Calculated properties

[DFT (PBEsol)] Cd2SSe (space group P3m1), P3m1 order with 33% unlike pairs: mean atomic volume = 26.5 Å³/atom
[GFN1-xTB (tight binding)] GeSi3 (space group Pm): lowest ω_opt(Γ) (< 0 if imaginary) = 63.18 cm^-1
[DFT (LDA)] TaNb3Co12 (space group Pmm2) (remark: doubtful: it includes the strain energy of another functional's geometry): formation energy per atom = -0.27 eV atom⁻¹
[DFT (r2SCAN)] Cu2AuIn2 (space group P3m1) (remark: doubtful: it includes the strain energy of another functional's geometry): formation energy per atom = -0.11 eV atom⁻¹
[DFT (PBE)] HgCdSSe (space group R3m) (remark: doubtful: it includes the strain energy of another functional's geometry): formation energy per atom = -0.42 eV atom⁻¹
[MACE-MPA-0 (machine-learned potential)] D03 Fe3Ga (space group Fm-3m), lattice parameters set to Fe3Si values: lowest ω_opt(Γ) (< 0 if imaginary) = 235.1 cm^-1
[DFT (PBEsol)] Mo6PbS8 (space group R-3), +2.4% biaxial strain parallel to (0001) (remark: doubtful): N(E) within ~0.4 eV of E_F = 0.504 states/eV per atom
[DFT (PBEsol)] Sn2P (space group I4_1/amd), +0.75% biaxial strain parallel to (001): mean atomic volume = 23.0 Å³/atom
[PBE+U] Ag2Ti7Mn2O19 (space group C2/m): calculated E_g sampled on the k-grid (possibly larger than the full-zone gap, set to 0 when less than 0.1 eV) = 0.00 eV
[PET-OMat-S (machine-learned potential)] orthorhombic Ti3Sn, +1% axial strain in the [010] direction: strain energy = 0.507 meV per atom, uniaxial stress (+ tensile, − compressive) = 0.921 GPa
[revTPSS] RbYCdN2 (space group Ima2): direction-averaged hole mass m_h (harmonic mean) = 1.743 m_0
[rev-vdW-DF2] WMo3SeTe7 (space group P3m1), +3% axial strain in the [11-20] direction: mean atomic volume = 25.1 Å³/atom
[optB88-vdW] TaNb3C4 (space group Pmm2), +3.6% biaxial strain in the (100) plane, other dimensions held: N(E) within ~0.4 eV of E_F = 0.248 states/eV per atom
[DFT (PBE)] sulvanite-type Cu3TaSe4: mean atomic volume = 23.6 Å³/atom
[PBE+D3(BJ)] SnPtTe4 (space group P2/m), +1% uniaxial strain along [010]: mean atomic volume = 27.0 Å³/atom
[DFT (PBE)] LuFe2O4 (space group C2/m), under biaxial strain of +2% in the (001) plane, other dimensions fixed: max. atomic spin moment m_s = 3.624 μB, strain energy = 10.05 meV per atom, average in-plane stress (tensile positive) = 6.580 GPa